Calculated properties

At the HSE06 on r²SCAN geometries level, a Zn atom (bonded to 4 O; to 5 O without the defect; 2.34 Å from the defect) at an O vacancy holding one H (charge +1; as H on metal; the missing O was bonded to 1 Ga and 3 Zn; nearest metals Zn at 1.8 Å, Zn at 2.0 Å, Zn at 2.3 Å, Ga at 2.9 Å and Zn at 3.4 Å) in amorphous multicomponent oxide with In, Ga and Zn cations in a mole ratio of 2:1:3 (remark: such values missed their lab check; a learned potential made the glass) shows a C_Q (e²qQ/h) of ⁶⁷Zn of -11.1 MHz.
According to LAK on r²SCAN geometries, a Zn atom (bonded to 4 O and 1 H; to 4 O without the defect; 2.02 Å from the defect) at an O vacancy holding one H (charge -1; as H on metal; the missing O was bonded to 1 Ga and 3 Zn; nearest metals Ga at 1.8 Å, Zn at 2.0 Å, Zn at 2.0 Å, Zn at 2.6 Å and In at 3.3 Å) in amorphous In-Ga-Zn oxide (In:Ga:Zn = 1:3:6) (remark: such values missed their lab check; a learned potential made the glass; it may ionize in a larger cell; metals trap two of the electrons, and in HSE06 such forms are almost never as stable as charge +1) has a C_Q (e²qQ/h) of ⁶⁷Zn of 38.3 MHz.